First-principles data

Within GGA-PBEsol, orthorhombic CuSnZn$_2$O$_4$ [Pmm2, #25] is found to have a V/N of 13.7 Å³/atom.
Within PBEsol+DMFT, monoclinic Co$_3$NiAl$_2$ [Cm, #8] is found to have a calculated bandgap energy of 0.00 eV.